* tetragonal Cu2 I4 Te1 Zr1 [I4/m, No. 87]: HSE calculated minimum direct band gap 1.10 eV
* cubic Zr-Au-Ga compound ZrAuGa [F-43m, No. 216]: HSE calculated minimum direct band gap 1.01 eV
* CsSeO2F [Cm]: HSE calculated minimum direct band gap 4.22 eV
* tetragonal Cl1 F4 H4 K1 [I4<sub>1</sub>/a, No. 88]: HSE calculated minimum direct band gap 7.64 eV